Computed values

* Ca2In2O5 (space group I-42m): DFT-PBEsol second-order elastic constant C13 108.6 GPa, second-order elastic constant C33 183.5 GPa, second-order elastic constant C44 47.48 GPa, Poisson's ratio νH in the Hill approximation 0.360, longitudinal wave velocity of the polycrystalline aggregate 5.610 km s⁻¹, aggregate shear-wave velocity VS 2.624 km s⁻¹